Computed values

Q: What does PBEsol give for GaInSb2 (P3m1, #156)?
A: The lattice constant a is 4.454 Å, the lattice constant c is 7.351 Å, the density is 5.628 g/cm³, the mean distance to the nearest neighbour is 2.698 Å, the shortest distance from Sb to its first shell of neighbours is 2.658 Å and the longest distance from Sb to its first shell of neighbours is 2.822 Å.

Task: estimate the PET-OMAD-S (machine-learned potential) result for Hg3ZnS4 (Cm, #8).
Answer: shear modulus (Hill average) 17.71 GPa and Young's modulus (Hill average) 48.43 GPa

Q: What does MACE-MPA-0 (machine-learned potential) give for SnZrBa2O6 (P4/mmm, #123)?
A: The volume is 15.0 Å³ per atom.

Q: What does PBE give for AlGaAsSb (R3m, #160) ((10-10) plane strained biaxially by -1%)?
A: The computed smallest direct gap is 0.220 eV.

Task: estimate the LDA result for ZnMgSe2 (P3m1, #156).
Answer: hole mass (harmonic mean over directions) 0.308 m_e, shear modulus (Hill average) 20.63 GPa, Young's modulus (Hill average) 55.36 GPa, elastic constant C11 88.39 GPa and elastic constant C12 45.80 GPa

Q: What does PET-OMat-S (machine-learned potential) give for ZrTiGe2Si2 (C2) (+2% biaxial strain in the (001) plane)?
A: The volume is 17.0 Å³ per atom.

Q: What does r²SCAN give for Ag3Se2 (P-421m, #113) (fixed Cu3Se2 cell)?
A: The mean distance to the nearest neighbour is 2.425 Å and the mean distance from the Ag site to its first shell of neighbours is 2.547 Å.

Task: estimate the PET-MAD-S 1.6 (machine-learned potential) result for BiCuBr4 (R-3m, #166).
Answer: volume 28.6 Å³ per atom